Computed values

| Formula | Symmetry | Method | Result |
|---|---|---|---|
| IrIn2 | Fm-3m | r2SCAN | theoretical density 10.90 g cm⁻³; average nearest-neighbor distance ⟨d_NN⟩ 2.754 Å; lattice parameter a 6.359 Å; average In-site bond length (4 nearest neighbors) 2.754 Å |
| YAgAl | Pnma | LDA | electronic density of states near the Fermi level (within about 0.4 eV) 0.659 states/eV per atom |